Simulation summary

At the r2SCAN+SOC level, bcc antimony (at 1 GPa) shows a density of states within about 0.2 eV of the Fermi level of 0.586 states/eV per atom and a mean Fermi velocity of 14.70 10⁵ m/s.

At the rMS-RPBEl level, orthorhombic PbSnFe in Ima2, No. 46 (spins alternating (001) planes) shows a density of states within about 0.4 eV of the Fermi level of 0.479 states/eV per atom and a largest spin moment on one atom of 2.576 μB.